Simulation summary

When neutral Au_La in Au1 La2 Pd3 Sb4 in P-4m2, #115 (30-atom simulation cell) is calculated with hybrid DFT (HSE06), the density of states within about 0.4 eV of the Fermi level is 0.293 states/eV per atom.
When Zn_Ga in B2 Ga1 In1 Nb4 in P-6m2, #187 (1/4 substitution) is calculated with hybrid DFT (HSE06), the density of states within about 0.4 eV of the Fermi level is 0.235 states/eV per atom.